First-principles data

DFT (r2SCAN) gives Pt3V2S8 in Pbam a density of 6.26 g/cm³ and a cohesive energy of 4.57 eV/atom.

LAK gives NaZnP in P6₃/mmc a formation energy of -0.6 eV per atom.

DFT (r2SCAN) gives rocksalt zirconium monoxide in Fm3̄m a formation energy of -2.4 eV per atom.

hybrid DFT (HSE06) predicts that CsAu₂F₇ in Aea2 has a calculated band gap of 4.1 eV.